Calculated properties

At the RPBE-D3//r²SCAN+rVV10 level, atomic nitrogen adsorbed on the Ge(100)-(2×1) surface with one OH and one H per dimer, all OH groups on the same side of the dimer row (coverage of 0.78 nm⁻²) (remark: not checked against measurements; the gap nearly closes, so it's sensitive to the cell and method; at best metastable, as a reacted form is lower in r2SCAN+rVV10; a bond of the surface opens) shows an adsorption energy (negative if bound) of -3.61 eV and an E_ad referenced to 0.5 N2 of 1.45 eV.
At the a mean-field microkinetic model on optB88-vdW//rev-vdW-DF2 (worse than guessing on published processes) level, AB-type Rh-on-Rh(111) thermal ALD (A = Rh(acac)3, B = H2O2) (doses: 10 Pa for 2 s then 100 Pa for 10 s, with 5 s purges, acac: acetylacetonate) (remark: this model missed its lab check; the model has no sink for the precursor's carbon, so any that stays limits growth; self-limited growth) shows a net Rh loading per cycle at T = 200 °C of 0.91 atoms/nm², a net Rh loading per cycle at T = 300 °C of 0.83 atoms/nm² and a net Rh loading per cycle at T = 400 °C of 0.93 atoms/nm².
At the transition-state theory with Eckart tunneling on ωB97M-V//ωB97X-D3(BJ) level, the vapor-phase ligand metathesis of AlF3 with SiH2Cl2 giving AlClF2 and SiH2ClF (remark: not checked against measurements; overstated, as the saddle lies below the reactants) shows a log10(k_∞/cm³ molecule⁻¹ s⁻¹) at 100 °C of -12.1, a log10(k_∞/cm³ molecule⁻¹ s⁻¹) at 200 °C of -12.5, a log10(k_∞/cm³ molecule⁻¹ s⁻¹) at 300 °C of -12.8 and a log10(k_∞/cm³ molecule⁻¹ s⁻¹) at 400 °C of -12.9.
According to GGA-PBEsol, ZrO2 in the tetragonal P42/nmc phase (in-plane cell vectors of the polar phase's (111) plane scaled by +3% biaxial strain, own orientation of lowest energy) (remark: the same calculation in r2SCAN+rVV10 missed its lab check; the tetragonal cell is distorted, and is tetragonal only on average; functionals disagree widely; the atoms moved further after the cell was relaxed, which leaves some stress) has an average low-frequency dielectric constant at constant strain of 26.0, a static permittivity normal to the film at fixed strain, with its fourfold axis at about 55° to the film's normal of 26.1, a smallest principal static relative permittivity, strain-clamped of 17.4, an ε_2^S (static, ε_1^S ≤ ε_2^S ≤ ε_3^S, principal values) of 27.8 and a largest principal static dielectric constant at fixed strain of 32.7.
At the PBE0-D3(BJ)//ωB97X-D3(BJ) level, the gas-phase dissociative ionization e⁻ + B(SiMe3)Cl2 → BCl2⁺ + SiMe3 + 2 e⁻ (remark: not checked against measurements) shows a thermochemical threshold at 0 K of 11.14 eV.
At the GGA-PBEsol level, Cu substituting for Si at the Σ7 (321)[-111] symmetric tilt grain boundary in diamond-cubic Si (charge 0, one solute atom per 1.66 nm²) (remark: not checked against measurements) shows a solute segregation energy to the lowest-energy site from a substitutional site in bulk Si (negative if bound) of -1.18 eV.
According to HSE06-D3(BJ)//r²SCAN+rVV10, the etch step (*N)SiF3 + HF(g) + NH3(g) → *NH + NH3(g) + SiF4(g) (HF breaking the last Si-N back bond, with NH3 as the proton's relay; once the site has reacted with 2 HF; the site also has a dative bond to *NH2) on amorphous Si3N4 surface terminated with 4.3 NH2 and 4.3 NH per nm² (Si site with initial bond lengths Si–F 1.61, 1.61 and 1.63 Å, Si–N 1.73 and 2.15 Å, cleavage of the 1.73 Å bond, 1.16 nm² surface cell) (remark: not checked against measurements; one patch of a glass that a learned potential made; one site of one small amorphous model; the surface is metastable, as it has a lower form) has a combined adsorption energy E_ads of both molecules in the pre-reaction complex (negative if favourable) of -1.32 eV.
According to r²SCAN, an In atom (neighbours O at 2.10, 2.17 and 2.28 Å; nearest metal Zn at 3.33 Å; 2.19 Å from the defect) with the most spin in its sphere at an O vacancy holding one H (charge 0; as H on metal; the missing O was bonded to 2 In and 1 Zn; nearest metals Zn at 1.9 Å, In at 2.2 Å, In at 2.2 Å, In at 3.2 Å and Zn at 3.2 Å) in a-InGaZnO4 (low density, 5.53 g/cc) (remark: not checked against measurements; a learned potential made the glass; it may ionize in a larger cell; this method's Ga and In couplings were 30 to 70% too small in two measured radicals; the isotropic part lacks core polarization; this form is never the stable one in HSE06) has a ¹¹⁵In isotropic hyperfine coupling constant of 8593 MHz, a principal ¹¹⁵In hyperfine coupling constant of least magnitude of 8519 MHz, an intermediate-magnitude principal value of the ¹¹⁵In hyperfine tensor of 8520 MHz and a largest-magnitude principal value of the ¹¹⁵In hyperfine tensor of 8740 MHz.
According to RPBE ΔSCF on r²SCAN+rVV10 geometries, a C atom (bonded to H and 2 C, and to 2 Ir of the surface; C-C 1.45 to 1.48 Å, C-surface Ir 2.14 to 2.34 Å) of intact adsorbed CoCp2 on clean (111) surface of iridium (surface coverage 0.98 nm⁻²) (remark: its lab check passed, but had no case like this; partly dissociated, with a bond stretched by over 18%) has a C 1s binding energy (referenced to the Fermi level, calibrated to one measured line) of 284.77 eV.
According to RPBE on r²SCAN geometries, Ru at the C position in TaC (tantalum carbide) [Fm-3m] (rich conditions defined by equilibrium with the elemental solids or by vacancy formation energies falling to zero, other intermetallic or compound phases disregarded) (remark: not checked against measurements) has a defect formation energy of dissolved Ru, Ta-rich chemical potentials, bulk Ru reference of 4.98 eV and a defect formation energy of dissolved Ru, C-rich chemical potentials, bulk Ru reference of 5.39 eV.
At the r²SCAN-D4/SMD//B3LYP-D4 with no outer waters and a literature proton hydration energy level, the ionization of [Ta(C2H3O2)(OH)4(H2O)] in water to its conjugate base [Ta(C2H3O2)(OH)5]⁻ and H⁺ (ligand, in any protonation state: acetate) (remark: the same calculation in ωB97M-V/SMD missed its lab check; the method's mean absolute error on like measurements is 4.0 log units) shows a pKa value at 25 °C of 6.7.
At the transition-state theory on r²SCAN+rVV10 level, the reaction [C4H9O3P]H* + Ru(EtCp)(dmpd) → [C4H9O3P]Ru(EtCp)* + Hdmpd (Ru(EtCp)(dmpd) = (2,4-dimethylpentadienyl)(ethylcyclopentadienyl)ruthenium) at a full inhibitor layer of butylphosphonic acid (bound by BuPO3H2 → PC4H10O3* + ½ H2; 5.6 per nm²), less one molecule per cell, on bare TiN(100) (1.78 nm² cell, gas at 10 Pa) (remark: not checked against measurements; from a constrained structure, not a true saddle; with estimated vibrations) shows an activation energy for reaction out of the adsorbed state from the Arrhenius equation at 250 °C of 4.13 eV, a log10(A / s⁻¹) for the reaction from the adsorbed state at 250 °C of 13.6, a log k (base 10, k in s⁻¹) for the surface reaction from the adsorbed state at 250 °C of -26.2 and a log10 γ (γ = reaction probability per collision) at 250 °C of -40.0.
At the RPBE level, Ge on Ni's site in MnP-type NiSi [Pnma] (remark: not checked against measurements) shows a V_rel of 9.9 Å3, a biaxial strain coefficient of the formation energy, (001) plane, tensile strain positive of -160 meV/% and a ∂E_form/∂ε for [100] uniaxial loading with free lateral relaxation, tensile strain positive of 11 meV/%.
According to LAK + Landauer transport, interstitial H at the (211) twin boundary in θ-CuAl2 (solute concentration per unit boundary area: 1.36 nm⁻²) (remark: the same calculation in r2SCAN missed its lab check on pure metals' clean boundaries; may include another fault beside the boundary; may not be converged) has a segregation-induced change in GB specific resistance of 0.037 fΩ m², an AR of 0.985 fΩ m², an average probability of electron reflection of 47.9 % and an areal Landauer conductance of 0.4861 ×10¹⁵ S/m².
According to RPBE//r²SCAN+rVV10, the removal of one surface atom as CH4(g) on H adsorbed on clean diamond C(100)-2×1 with unbuckled dimers, 4.0 atoms/nm² (lateral cell area of 1.01 nm²) (remark: not checked against measurements; an upper bound; its electronic state is in doubt; r2SCAN+rVV10's magnetism here may be an artefact) has a lowest-energy removal cost among the sites examined, any ligands taken off the surface of 8.59 eV.
At the ωB97M(2)//PBE0-D3(BJ) level, the gas-phase reaction HfH2 → HfH + H (remark: not checked against measurements; spin-orbit coupling is treated only roughly) shows a bond dissociation enthalpy at 298 K of 293.5 kJ/mol.